Within r²SCAN+rVV10, DyBiBr6 (space group C2) is found to have a shear modulus of 6 GPa and a Young modulus of 16 GPa. Ge2MoO6 (space group C2/c) was studied in r²SCAN+U, where its shear modulus equals 50 GPa and its Young modulus equals 125 GPa. Within PBEsol, Hf$_{2}$Si (space group I4/mcm) is found to have a shear modulus of 105 GPa and a Young modulus of 255 GPa. AgZnGa (space group F-43m) was studied in r2SCAN, where its shear modulus equals 5 GPa and its Young modulus equals 13 GPa. Within r2SCAN, Sc$_{3}$TaN$_{4}$ (space group Pm-3m) is found to have a shear modulus of 191 GPa and a Young modulus of 457 GPa. Within r²SCAN+rVV10, anti-Ruddlesden-Popper Ca4Sb2O (space group I4/mmm) is found to have a shear modulus of 38 GPa and a Young modulus of 93 GPa. CoPt4 (space group I4/mmm) was studied in r2SCAN, where its shear modulus equals 84 GPa and its Young modulus equals 226 GPa. ordered Sn$_{0.125}$Ge$_{0.875}$ (space group P-43m) was studied in r²SCAN+rVV10, where its shear modulus equals 48 GPa and its Young modulus equals 117 GPa. Within r2SCAN, Y2InS (space group P63/mmc) is found to have a shear modulus of 41 GPa and a Young modulus of 102 GPa. Within r²SCAN+D4, Zr$_{2}$PI$_{2}$ (space group P-3m1) is found to have a shear modulus of 21 GPa and a Young modulus of 53 GPa. ordered Ta$_{0.5}$Nb$_{1.5}$Se (space group P4mm) was studied in r2SCAN, where its shear modulus equals 39 GPa and its Young modulus equals 97 GPa. Ba3Bi2O6 (space group I4/mmm) was studied in r2SCAN, where its shear modulus equals 32 GPa and its Young modulus equals 85 GPa. Within r2SCAN, Sr2CuO4 (space group I4/mmm) is found to have a shear modulus of 67 GPa and a Young modulus of 170 GPa. Within r²SCAN+rVV10, Cs$_{4}$CdAs$_{14}$ (space group P2$_{1}$/c) is found to have a shear modulus of 6 GPa and a Young modulus of 17 GPa. Mg14AlSn (space group P-6m2) was studied in r2SCAN, where its shear modulus equals 19 GPa and its Young modulus equals 51 GPa. Within r2SCAN, Na$_{2}$Au (space group I4/mcm) is found to have a shear modulus of 12 GPa and a Young modulus of 32 GPa. Within r2SCAN, Hg8Cd7ReTe8S8 (space group P1) is found to have a shear modulus of 13 GPa and a Young modulus of 35 GPa. La$_{2}$Cu$_{5}$Zn$_{12}$ (space group R-3m) was studied in r²SCAN+rVV10, where its shear modulus equals 52 GPa and its Young modulus equals 133 GPa. K$_{6}$MnTe$_{4}$ (space group P6$_{3}$mc) was studied in r²SCAN+rVV10, where its shear modulus equals 8 GPa and its Young modulus equals 21 GPa. AgCuZrTe$_{3}$ (space group C2/m) was studied in r2SCAN, where its shear modulus equals 20 GPa and its Young modulus equals 51 GPa. Fe$_{6}$BP (space group C2) was studied in r2SCAN, where its shear modulus equals 77 GPa and its Young modulus equals 204 GPa. Within r2SCAN, rutile WO$_{2}$ is found to have a shear modulus of 162 GPa and a Young modulus of 416 GPa. DyTl (space group Pm-3m) was studied in r2SCAN, where its shear modulus equals 20 GPa and its Young modulus equals 54 GPa. Fe$_{6}$Ga$_{2}$B (space group P-62m) was studied in r2SCAN, where its shear modulus equals 79 GPa and its Young modulus equals 204 GPa. Sr$_{2}$InF$_{7}$ (space group P2$_{1}$/c) was studied in r2SCAN, where its shear modulus equals 36 GPa and its Young modulus equals 94 GPa. HoAgSe$_{2}$ (space group P2$_{1}$2$_{1}$2$_{1}$) was studied in r²SCAN+rVV10, where its shear modulus equals 26 GPa and its Young modulus equals 68 GPa. TiNb$_{2}$C (space group C2/m) was studied in r2SCAN, where its shear modulus equals 63 GPa and its Young modulus equals 169 GPa. Within r2SCAN, triclinic Al₇BiGd₈O₂₄ (space group P1̄, triclinic) is found to have a shear modulus of 87 GPa and a Young modulus of 226 GPa. CaSn$_{4}$Te$_{5}$ (space group I4/mmm) was studied in r²SCAN+rVV10, where its shear modulus equals 28 GPa and its Young modulus equals 70 GPa. Within r2SCAN, Al$_{7}$CrRu$_{8}$O$_{32}$ (space group P-1) is found to have a shear modulus of 115 GPa and a Young modulus of 298 GPa. Within r2SCAN, Co$_{7}$NiSi$_{16}$ (space group Fm-3m) is found to have a shear modulus of 82 GPa and a Young modulus of 217 GPa. Within r2SCAN, BaPd3Hg2 (space group P6/mmm) is found to have a shear modulus of 37 GPa and a Young modulus of 98 GPa.